DFT results

r2SCAN meta-GGA run on Tb3WO6(BO3) (space group P63) finished: specific isochoric heat capacity cv at T = 298 K = 0.309 kJ/(kg K)